With DFT (r2SCAN), we obtain for a (110)-oriented surface of half-Heusler ScAuSn (F-43m, No. 216) (16.1 Å film) a mean distance to the nearest neighbour of 2.767 Å, a distance between the film's outermost nuclei of 14.22 Å and a shortest distance between two atoms of 2.658 Å.
With DFT (PBE), we obtain for a (11-20)-oriented surface of As3 Ga1 In2 (P3m1, No. 156) (8.6 Å film) a mean distance to the nearest neighbour of 2.568 Å, a distance between the film's outermost nuclei of 7.183 Å and a shortest distance between two atoms of 2.465 Å.
With DFT (PBE), we obtain for the (110) surface of chalcopyrite ZnGeP2 (I-42d) (7.8 Å film) a mean distance to the nearest neighbour of 2.321 Å, a distance between the film's outermost nuclei of 6.502 Å and a shortest distance between two atoms of 2.245 Å.
With DFT (PBEsol), we obtain for a (110)-oriented surface of Ga1 Ir1 Li2 (F-43m, No. 216) (10.5 Å film) a mean distance to the nearest neighbour of 2.504 Å, a distance between the film's outermost nuclei of 9.319 Å and a shortest distance between two atoms of 2.454 Å.
With DFT (PBEsol), we obtain for the (111) surface of CoAl3 (Pm-3m) (6.5 Å film) a mean distance to the nearest neighbour of 2.582 Å, a distance between the film's outermost nuclei of 4.566 Å and a shortest distance between two atoms of 2.512 Å.
Calculations on a (10-10)-oriented surface of Hf1 Os2 (P63/mmc, No. 194) (9.0 Å film) with DFT (PBE) yield a mean distance to the nearest neighbour of 2.641 Å, a distance between the film's outermost nuclei of 7.639 Å and a shortest distance between two atoms of 2.405 Å.
With DFT (PBE), we obtain for a free-standing 2D crystal of As2 Se3 a mean distance to the nearest neighbour of 2.422 Å, a height between the outermost atoms of 2.893 Å, a lattice constant b of 12.06 Å and a mean distance from Se to its 2 nearest neighbours of 2.444 Å.
With DFT-LDA, we obtain for a film, in (010) orientation, of In1 Sb1 (about 9 Å thick, with P for the outermost Sb) a mean distance to the nearest neighbour of 2.825 Å, a height between the outermost atoms of 5.359 Å and a distance from a replaced site to the nearest atom of the rest of the film of 2.721 Å.